crystal & space group & case & method & total energy per atom referenced to zero strain [meV/atom] & uniaxial stress (tension positive) [GPa] \\
\hline
BeCdO2 & I-42d & +1% [100] uniaxial strain & PBEsol & 0.423 & 1.349 \\